First-principles data

Calculations on InKO$_2$ (P6$_3$/mmc, No. 194) with optPBE-vdW yield a theoretical band-gap energy of 2.11 eV.
Calculations on Pb$_5$Se$_4$Te (R-3m, No. 166) with HISS yield a theoretical band-gap energy of 0.94 eV.
Calculations on Cd$_4$MgSe$_5$ (I-4, No. 82) with HSEsol yield a theoretical band-gap energy of 1.75 eV.
With MN15-L, we obtain for Zn$_3$CdTe$_4$ (P-4m2, No. 115) (+1.6% equibiaxial strain in (001)) a theoretical band-gap energy of 1.54 eV.
Calculations on TaLuN$_2$O (Ima2, No. 46) with HSE06 hybrid DFT yield a theoretical band-gap energy of 1.96 eV.
Calculations on SnAg$_2$MgS$_4$ (I-4, No. 82) with HSE06 hybrid DFT yield a theoretical band-gap energy of 1.97 eV.
Calculations on HfSiC$_2$ (Pmc2$_1$, No. 26) (-1.2% equibiaxial strain in (001)) with HSE06 hybrid DFT yield a theoretical band-gap energy of 0.97 eV.
With HSE06 hybrid DFT, we obtain for K$_2$Te$_5$ (C2/m, No. 12) a theoretical band-gap energy of 0.68 eV.